orthorhombic Cu1 Ru1 Zr3 [Cmcm, #63] by r2SCAN => plasma energy 2.91 eV, Fermi velocity vF (rms) 2.68 ×10⁵ m/s, ρ0λ product 17.2 ×10⁻¹⁶ Ω m², minimum plasma energy ħω_p 2.60 eV, maximum plasma energy ħω_p 3.41 eV, product of bulk resistivity and mean free path (ρ0λ) along the optimal axis 12.8 ×10⁻¹⁶ Ω m²
tetragonal Au1 Cu2 [I4/mmm, #139] by r2SCAN => plasma energy 8.32 eV, Fermi velocity vF (rms) 11.3 ×10⁵ m/s, ρ0λ product 8.10 ×10⁻¹⁶ Ω m², minimum plasma energy ħω_p 8.13 eV, maximum plasma energy ħω_p 8.69 eV, product of bulk resistivity and mean free path (ρ0λ) along the optimal axis 7.57 ×10⁻¹⁶ Ω m²
rhombohedral Ge1 Ir3 Sr2 [R-3m, #166] by r2SCAN => plasma energy 3.78 eV, Fermi velocity vF (rms) 4.48 ×10⁵ m/s, ρ0λ product 16.7 ×10⁻¹⁶ Ω m², minimum plasma energy ħω_p 3.72 eV, maximum plasma energy ħω_p 3.91 eV, product of bulk resistivity and mean free path (ρ0λ) along the optimal axis 16.7 ×10⁻¹⁶ Ω m²
tetragonal Ag4 Cu3 [I4/mmm, #139] by r2SCAN => plasma energy 8.52 eV, Fermi velocity vF (rms) 12.2 ×10⁵ m/s, ρ0λ product 8.49 ×10⁻¹⁶ Ω m², minimum plasma energy ħω_p 8.49 eV, maximum plasma energy ħω_p 8.53 eV, product of bulk resistivity and mean free path (ρ0λ) along the optimal axis 8.19 ×10⁻¹⁶ Ω m²
orthorhombic Al3 Rh1 Y4 [Pmm2, #25] by r2SCAN => plasma energy 2.91 eV, Fermi velocity vF (rms) 3.25 ×10⁵ m/s, ρ0λ product 20.2 ×10⁻¹⁶ Ω m², minimum plasma energy ħω_p 1.58 eV, maximum plasma energy ħω_p 3.85 eV, product of bulk resistivity and mean free path (ρ0λ) along the optimal axis 12.2 ×10⁻¹⁶ Ω m²
tetragonal As1 Eu2 O1 Sb1 Sr2 [I4mm, #107] by r2SCAN+rVV10 => plasma energy 0.36 eV, Fermi velocity vF (rms) 1.57 ×10⁵ m/s, ρ0λ product 632 ×10⁻¹⁶ Ω m², minimum plasma energy ħω_p 0.27 eV, maximum plasma energy ħω_p 0.40 eV, product of bulk resistivity and mean free path (ρ0λ) along the optimal axis 528 ×10⁻¹⁶ Ω m²
LaFeGa4 [Pmma] by r2SCAN => plasma energy 1.99 eV, Fermi velocity vF (rms) 2.72 ×10⁵ m/s, ρ0λ product 38.1 ×10⁻¹⁶ Ω m², minimum plasma energy ħω_p 1.64 eV, maximum plasma energy ħω_p 2.27 eV, product of bulk resistivity and mean free path (ρ0λ) along the optimal axis 27.6 ×10⁻¹⁶ Ω m²
monoclinic Cu1 In1 Pd4 [C2/m, #12] by r2SCAN => plasma energy 5.84 eV, Fermi velocity vF (rms) 7.37 ×10⁵ m/s, ρ0λ product 11.0 ×10⁻¹⁶ Ω m², minimum plasma energy ħω_p 5.36 eV, maximum plasma energy ħω_p 6.08 eV, product of bulk resistivity and mean free path (ρ0λ) along the optimal axis 9.99 ×10⁻¹⁶ Ω m²
orthorhombic Fe1 Ir1 Pt1 V1 [Pmmm, #47] by r2SCAN => plasma energy 4.45 eV, Fermi velocity vF (rms) 4.62 ×10⁵ m/s, ρ0λ product 12.8 ×10⁻¹⁶ Ω m², minimum plasma energy ħω_p 3.93 eV, maximum plasma energy ħω_p 4.76 eV, product of bulk resistivity and mean free path (ρ0λ) along the optimal axis 11.1 ×10⁻¹⁶ Ω m²
monoclinic Cu6 Mn1 Zn1 [C2/m, #12] by r2SCAN => plasma energy 5.34 eV, Fermi velocity vF (rms) 6.91 ×10⁵ m/s, ρ0λ product 12.7 ×10⁻¹⁶ Ω m², minimum plasma energy ħω_p 4.30 eV, maximum plasma energy ħω_p 5.96 eV, product of bulk resistivity and mean free path (ρ0λ) along the optimal axis 10.6 ×10⁻¹⁶ Ω m²
Ba4AgGe3 [Pmm2] by r2SCAN => plasma energy 1.84 eV, Fermi velocity vF (rms) 3.61 ×10⁵ m/s, ρ0λ product 59.8 ×10⁻¹⁶ Ω m², minimum plasma energy ħω_p 0.64 eV, maximum plasma energy ħω_p 2.69 eV, product of bulk resistivity and mean free path (ρ0λ) along the optimal axis 31.4 ×10⁻¹⁶ Ω m²
tetragonal Au1 Pt2 Rh1 [P4/mmm, #123] by r2SCAN => plasma energy 6.39 eV, Fermi velocity vF (rms) 5.61 ×10⁵ m/s, ρ0λ product 7.72 ×10⁻¹⁶ Ω m², minimum plasma energy ħω_p 5.82 eV, maximum plasma energy ħω_p 6.66 eV, product of bulk resistivity and mean free path (ρ0λ) along the optimal axis 6.94 ×10⁻¹⁶ Ω m²
Mg3Rh5P2 [P4/mbm] by r2SCAN => plasma energy 3.79 eV, Fermi velocity vF (rms) 5.42 ×10⁵ m/s, ρ0λ product 20.1 ×10⁻¹⁶ Ω m², minimum plasma energy ħω_p 2.11 eV, maximum plasma energy ħω_p 5.85 eV, product of bulk resistivity and mean free path (ρ0λ) along the optimal axis 8.99 ×10⁻¹⁶ Ω m²
Cr3GeN [Cmcm] by r2SCAN => plasma energy 2.28 eV, Fermi velocity vF (rms) 2.05 ×10⁵ m/s, ρ0λ product 22.4 ×10⁻¹⁶ Ω m², minimum plasma energy ħω_p 1.09 eV, maximum plasma energy ħω_p 3.14 eV, product of bulk resistivity and mean free path (ρ0λ) along the optimal axis 13.3 ×10⁻¹⁶ Ω m²
tetragonal La1 Mg1 Sr1 [I4mm, #107] by r2SCAN => plasma energy 1.85 eV, Fermi velocity vF (rms) 2.41 ×10⁵ m/s, ρ0λ product 37.2 ×10⁻¹⁶ Ω m², minimum plasma energy ħω_p 0.57 eV, maximum plasma energy ħω_p 2.23 eV, product of bulk resistivity and mean free path (ρ0λ) along the optimal axis 25.8 ×10⁻¹⁶ Ω m²
hexagonal B2 Os3 U1 [P6/mmm, #191] by r2SCAN => plasma energy 2.93 eV, Fermi velocity vF (rms) 3.29 ×10⁵ m/s, ρ0λ product 19.9 ×10⁻¹⁶ Ω m², minimum plasma energy ħω_p 2.82 eV, maximum plasma energy ħω_p 3.14 eV, product of bulk resistivity and mean free path (ρ0λ) along the optimal axis 17.0 ×10⁻¹⁶ Ω m²